{"compound": "indium(III) phosphide", "system": "sodium substitutional on indium, charge -1, spin 1/2, about C3v symmetry, nucleus: In with 4 P at 2.55 to 2.56 Å, 4.52 Å from the atom with the most spin, mean of 3 alike", "method": "r²SCAN on HSE06 geometries", "remark": "the isotropic part lacks core polarization; in a test radical the isotropic part was over 25% off the all-electron value", "isotropic hyperfine coupling constant a_iso for ¹¹⁵In [MHz]": -16.8, "anisotropic ¹¹⁵In hyperfine interaction constant b (A∥ = a + 2b) [MHz]": -0.64}